Compound  Symmetry  Theory  Result
Ca₃In₂Ga  No. 164  r2SCAN  interband imaginary permittivity ε″ at 3 eV 8.6; interband imaginary permittivity ε″ at 5 eV 5.0
Ba₂Mg₂Pd  No. 15  r2SCAN  plasma energy ħω_p 2.15 eV; √⟨v_F²⟩ 2.91 ×10⁵ m/s; ρλ 33.3 ×10⁻¹⁶ Ω m²; lowest Drude plasma frequency 1.98 eV; largest principal plasma frequency 2.41 eV; product of bulk resistivity and mean free path (ρ0λ) along the optimal axis 28.7 ×10⁻¹⁶ Ω m²